First-principles data

compound & symmetry & system & theory & remark & surface energy per unit area [J/m²] \\
\hline
cubic Sr$_2$Al$_3$O$_6$ & I-43m & (321) surface plane & DFT-r2SCAN & may be polar & 1.2 \\
Ca3Sc3AlSi2 & Fmmm & (001) surface & DFT-r2SCAN & - & 0.5 \\
NaCrTiO4 & Pmmn & (010) surface, another cut & DFT-r2SCAN & may be polar & 1.2 \\
Cs2BaSiO4 & C2/m & (111) surface & DFT (LDA) & perhaps lowered by a distortion & 0.5 \\
rhombohedral Li$_3$Ti$_3$Ta$_5$Ir$_8$Si$_8$ & R3m & (01-15) surface plane & DFT-r2SCAN & may be polar & 2.4 \\
triclinic Ta$_{35}$WN$_{18}$ & P1 & (01-1) surface plane & DFT-r2SCAN & - & 2.8 \\
tetragonal SrY$_2$Ge$_4$O$_{12}$ & P4/nbm & (001) surface plane & DFT-r2SCAN & - & 1.2 \\
tetragonal Zn$_4$TeSe$_2$S & I-42m & (102) surface plane & DFT-r2SCAN & - & 0.4 \\
tetragonal CsLi$_2$Ba$_2$Pt$_2$ & I4/mmm & (001) surface plane & r2SCAN+rVV10 & - & 0.1 \\
tetragonal In$_2$SbAs & P4$_1$2$_1$2 & (101) surface plane & r2SCAN+rVV10 & - & 0.5 \\
cubic Ni$_9$As$_8$ & Fm-3m & (310) surface plane, ISPIN = 1 & DFT-PBEsol & - & 1.0 \\
MoTeO6 & P21 & (10-2) surface & r2SCAN+U & - & 0.9 \\